| compound | symmetry | case | experimental value | theory | remark | result |
|---|---|---|---|---|---|---|
| Pt3In7 | Im-3m | Al substituting for Pt, 1 in 12 | - | r2SCAN | - | lattice constant a 9.534 angstrom; mean dopant-site bond length (CN = 9) 2.892 angstrom; change in average atomic volume 0.960 % |
| Ni₃Ge₄ (nickel germanide) | C2/m, monoclinic | - | - | MS-PBEl | - | density of states within about 0.4 eV of the Fermi energy 0.367 states/eV per atom |
| Co-Cu compound CoCu | R3̄m, rhombohedral | (112̄0)-oriented surface, slab thickness = 3.7 Å | - | r2SCAN+rVV10 | - | density of states within about 0.2 eV of the Fermi energy 0.505 states/eV per atom; largest local magnetic moment (spin contribution) 2.074 μ_B |
| KCdBiCl₆ (potassium cadmium bismuth chloride) | P312, trigonal | (112̄0)-oriented surface, slab thickness = 13.8 Å | - | r2SCAN | - | computed E_g^dir 3.959 eV |
| Yb-Zn-Sn compound YbZnSn | P6₃mc, hexagonal | - | - | r2SCAN | doubtful | density of states within about 0.2 eV of the Fermi energy 1.703 states/eV per atom |
| elpasolite CuF₆K₂Na | - | - | - | DD-RSH-CAM | not the ground state | computed bandgap 9.00 eV |
| Mg3YCu3 | - | (0001) film, about 9 Å thick (on the ordered crystal's own axes), with Li for the outermost Mg | - | r2SCAN | - | computed bandgap 0.00 eV |
| ferroelectric LN | R3c, rhombohedral | substitutional vanadium on the Nb site, substituted fraction x = 1/8 | undoped LiNbO3 (trigonal, R3c): band gap 4.0 eV | HSE06 | - | computed largest spacing between adjacent energy levels near the Fermi level 4.549 eV; computed gap between the highest occupied and lowest unoccupied levels 4.549 eV |
| stannic oxide | P3̄m1, trigonal | - | SnO2 (P42/mnm): electron mass 0.3 m_e (density-of-states) | optB88-vdW | - | CBM effective mass 0.24 mₑ |
| GeO₄Sn | Pmmm, orthorhombic | (001)-oriented surface, slab thickness = 9.8 Å | - | HSE03 | - | ionisation energy 7.67 eV |
| BrCs₂I₃Pb | Immm, orthorhombic | - | - | PBEsol | without LO-TO splitting | ω_max(Γ) 107 cm-1 |
| Ti-Rh-Al compound TiRh₄Al₃ | P4/mmm, tetragonal | neutral Vac(Al) defect (site 2 of 3), 32-atom supercell, referenced to the pure elements | - | PBEsol | - | E_f 2.46 eV |
| MgTa₂S₄ (magnesium tantalum sulfide) | Imm2, orthorhombic | N(S) defect (4-fold site), substituted fraction x = 1/20 | - | r2SCAN | - | lattice constant a 3.334 angstrom; b 13.36 angstrom; cell length c 5.718 angstrom; mean dopant-site bond length (CN = 4) 2.073 angstrom; change in average atomic volume -0.771 % |
| Bi2SSe2 | Pnma | (010) surface, 4.1 Å film | - | PBEsol | - | computed E_g^dir 1.181 eV |
| CHfSZr | P3̄m1, trigonal | neutral Vac(Hf) defect, 32-atom supercell, referenced to the pure elements | - | HSE06 | doubtful: it includes the strain energy of another functional's geometry | E_f 4.36 eV |
| In4N3As | P3m1 | (11-20) surface, 3.7 Å film | - | PBEsol+D3(BJ) | - | CBM depth below vacuum 3.75 eV |